DFT results

Calculations on rutile TiO₂ with 1 Ti replaced by Zr in a supercell of 8 formula units (pseudomorphic (110) film on MoO₂, Cm symmetry, referred to the ideal rutile axes with a ≤ b) with PBEsol on r2SCAN+rVV10 geometries (remark: not checked against measurements; for one orientation of the dopants) yield an average Born effective charge of Ti along the a axis of 5.37 e, an average Ti Born charge Z* parallel to b of 5.37 e, a ⟨Z*cc⟩ of Ti of 7.15 e, an average Born effective charge of Zr along the a axis of 5.59 e, an average Zr Born charge Z* parallel to b of 5.59 e and a ⟨Z*cc⟩ of Zr of 7.30 e.
Calculations on V_C-mediated B_C diffusion in 3C-silicon carbide (path: the lowest for long-range travel, charge +1) with hybrid DFT (HSE06) (remark: not checked against measurements) yield a lowest principal value of the elastic dipole difference, saddle point minus orientation-averaged ground state (positive = expansive) of -10.6 eV, a ΔP2 (ΔP1 ≤ ΔP2 ≤ ΔP3), principal values of the saddle-point elastic dipole minus the orientation-averaged ground-state dipole, positive = expansive of -4.3 eV and a ΔP_max, largest principal elastic dipole of the transition state after subtracting the orientation-averaged ground-state dipole (positive for dilatation of the crystal) of 29.2 eV.
Calculations on an isolated pair of neutral La and Ta atoms (lowest electronic state found, relative to the separate atoms) with scalar-relativistic Hartree-Fock (remark: not checked against measurements) yield an energy relative to the separated atoms at R = 0.9 Å of 498.2 eV and an energy relative to the separated atoms at R = 1 Å of 317.2 eV.
With rev-vdW-DF2, we obtain for the reaction SiClF2* → SiClF* + F* on Si/Ti-terminated C54-TiSi2(131) (axes a < b < c) a length of the breaking F-Si bond in the transition state of 2.17 Å, a TS imaginary mode frequency with a frozen slab (absolute value) of 169 cm⁻¹, a transition-state net Bader charge of the adsorbate of -0.81 e and a zero-point energy correction to the forward activation energy of -0.02 eV.